Crystal & Symmetry & System & experiment & Functional & Result \\
\hline
forsterite (Mg2SiO4) & Pnma & at 3 GPa & Mg2SiO4 (forsterite, Pnma) at ambient pressure: static permittivity 6.22 (298 K) & GGA-PBEsol & ε$_s$ 6.8 \\
ordered MoS$_{1.25}$Se$_{0.75}$ & Pm & Pm order with 55% unlike pairs & - & GW (G0W0 from PBEsol) & calculated lowest direct band-gap energy E$_{dir}$ 1.492 eV \\
rhombohedral AlLaO$_3$ & R-3c & +1% biaxial strain in the (11-20) plane & - & GGA-PBEsol & directional harmonic mean hole mass ⟨1/m$_h$*⟩⁻¹ 1.380 m₀; ΔE vs. the undeformed cell 2.167 meV per atom; mean in-plane stress (negative in compression) 3.591 GPa \\
PY & F-43m & - & - & GGA-PBEsol & bulk modulus K 59 GPa \\
Co$_9$Fe & Amm2 & - & - & LDA & net magnetic moment μ 1.65 μB/atom \\
AlCMoTi & P-3m1 & +2% biaxial strain in the (0001) plane & - & GGA-PBEsol & softest optical mode frequency at q = 0 (negative if unstable) 94.45 cm-1 \\
AlP$_3$Sb$_2$ & P-3m1 & - & - & LDA & bulk modulus K 91 GPa \\
Ni$_7$Si$_4$ & P-6m2 & +1% biaxial strain in the (0001) plane & - & GGA-PBE & electronic density of states near the Fermi level (within about 0.4 eV) 0.492 states/eV per atom \\